First-principles data

| Compound | Space group | Theory | Result |
|---|---|---|---|
| orthorhombic RbBeCl3 | Cmc21, No. 36 | r2SCAN+rVV10 | per-atom electron population of the occupied Rb(4p) states 6.0; Rb 4p-band center vs. VBM (occupied states) -8.48 eV; per-atom electron population of the occupied Cl(3p) states 5.5; Cl 3p-band center vs. VBM (occupied states) -1.41 eV |
| Nb6RuPd | I4/mmm | r²SCAN | V/N 17.1 Å³ per atom |
| orthorhombic C13H14Cl2CoN2 | Imm2, No. 44 | r2SCAN+rVV10 | EFG tensor eigenvalue Vzz for N -5.58 ×10²¹ V/m²; η of the EFG at N 0.42; modulus of the nitrogen nuclear quadrupole coupling e²Qq/h 2.76 MHz; highest N NQR frequency 2.36 MHz; EFG tensor eigenvalue Vzz for Co -3.28 ×10²¹ V/m²; η of the EFG at Co 0.38 |
| monoclinic NaGeCl3 | P21/c, No. 14 | r2SCAN+rVV10 shifted to the HSE06 gap | RI (long-wavelength limit) 1.83; electronic contribution to the dielectric constant 3.34; real part of the complex refractive index at 589 nm 1.88; optical birefringence (λ → ∞) 0.078; 589 nm birefringence 0.103; Abbe number 21 |